Simulation summary

bare rutile SnO2(110), surface Sn atom (bonded to 5 O, and to Cl of the adsorbate; 1.3 Å below the adsorbate-free surface's top heavy atom) beside reacted SiMe3Cl (split into C3H9Si (on O) and Cl (on Sn)), coverage 0.78 per nm² / PBEsol ΔSCF on r2SCAN+rVV10 geometries (remark: its lab check passed, but had no case like this; other products may be lower; less sure, as electrons probably drifted into a level that the hole pulls down) / ΔBE(Sn 3d5/2) vs. the substrate peak 0.21 eV
hydroxylated wurtzite ZnO(0001), with 5.6 bridging OH per nm², Sn atom (in Br3Sn; bonded to 3 Br, and to 2 O of the surface) of the adsorbed product of the step O-H* + SnBr4 → O-SnBr3* + HBr, coverage 0.92 per nm² / PBEsol ΔSCF on r2SCAN+rVV10 geometries (remark: not checked against measurements; the slab has an unscreened polarization field; the product may have lower forms; less sure, as electrons probably drifted into a level that the hole pulls down) / Sn 3d5/2 core-level shift with respect to Sn bound to 4 Br atoms in gaseous SnBr4 -4.27 eV